According to DFT-PBEsol, InRu$_{2}$Ta in Fm$\bar{3}$m, #225 has a formation energy from the elements of -0.32 eV/atom.
According to DFT-HSE06, a neutral As-on-Mg antisite in Mg2Ir5B2As in P4/mbm (40-atom cell, from the pure elements) (remark: doubtful: it includes the strain energy of another functional's geometry) has a ΔE$_{f}$ of 3.11 eV.
According to DFT-r2SCAN, Mo substituting for Ti in γ-TiAl in P4/mmm (1 in 16) has a length of lattice vector a of 2.803 Å, a c lattice constant of 4.063 Å, an avg. dopant–NN distance (12 neighbors) of 2.809 Å and a relative change in volume per atom of -0.559 %.
According to r2SCAN+D3(BJ), the (100) surface of MgZn2Se3 in I-4m2 (4.0 Å film) has a calculated VBM–CBM gap of 3.04 eV.
At the DFT-PBEsol level, the (010) surface plane of CuGe$_{2}$Mg$_{2}$Ni in Ibam, #72 (6.2 Å thick film) shows an E$_{surf}$ of 0.91 J/m².
According to DFT-r2SCAN, the (11-20) surface of KMgSbCl6 in P312 (13.4 Å film) has an E$_{surf}$ of 0.17 J/m².
At the SG4 level, the (0001) surface plane of hexagonal Pt$_{3}$Zr (6.9 Å thick film) shows a work function Φ of 4.94 eV.
At the DFT-r2SCAN level, the (101) surface plane of Al$_{5}$NiRu$_{4}$ in P4/mmm, #123 (11.7 Å thick film) shows a ⟨d$_{NN}$⟩ of 2.498 Å, a separation of the film's two opposite outermost atomic planes of 10.78 Å and a shortest interatomic contact of 2.395 Å.
According to HISS, CdS$_{2}$Te$_{3}$Zn$_{4}$ in Cm, #8 has a calculated VBM–CBM gap of 2.22 eV.
According to DFT-HSE06, a neutral gold-site vacancy in AuBrCa$_{2}$O$_{2}$ in R$\bar{3}$m, #166 (periodic cell with 24 atoms) has a calculated largest gap near E$_{F}$ of 3.123 eV, a calculated energy gap between occupied and unoccupied states of 0.028 eV, a total spin moment per cell of 1 μ_B and a largest atomic spin magnetic moment of 0.481 μ_B.
According to SevenNet-l3i5 (machine-learned potential), Al$_{2}$InIr$_{2}$NiTi$_{3}$ in Amm2, #38 has a polycrystalline shear modulus in the Voigt-Reuss-Hill approximation of 41.02 GPa, a Hill-averaged Young's modulus of 112.9 GPa, a Poisson's ratio (Voigt–Reuss–Hill average) of 0.377, a longitudinal wave speed c$_{L}$ in a polycrystal of 4.774 km/s, a transverse sound velocity v$_{t}$ of the polycrystalline aggregate of 2.123 km/s and a Debye characteristic temperature from elastic data of 287.2 K.
According to DFT-r2SCAN, a neutral germanium-site vacancy (4-fold site) in Ge$_{2}$Ir in C2/m, #12 (periodic cell with 36 atoms) has an average outward breathing displacement of the defect's nearest neighbours of 0.141 Å and a largest host-atom relaxation distance of 0.251 Å.
According to DFT-HSE06, an aluminum substitutional on germanium (site 2 of 3) in Ge$_{3}$O$_{8}$Ti in Pmmm, #47 (on 1 of 9 sublattice sites) has a calculated largest gap near E$_{F}$ of 2.852 eV and a calculated energy gap between occupied and unoccupied states of 0.000 eV.
At the DFT-HSE06 level, a film with its surfaces parallel to the (100) planes of Ga$_{2}$V$_{3}$ (about 10 Å thick, with indium in place of the outermost gallium) shows a calculated VBM–CBM gap of 0.00 eV.
At the rVV10 level, Br$_{2}$OY$_{2}$ in C2/m, #12 (remark: without LO-TO splitting) shows a highest-frequency Γ mode without LO–TO splitting of 467 1/cm.
At the MS-PBEl level, HfRhScZn in F$\bar{4}$3m, #216 shows an electronic density of states near the Fermi level (within about 0.4 eV) of 0.630 states/eV per atom.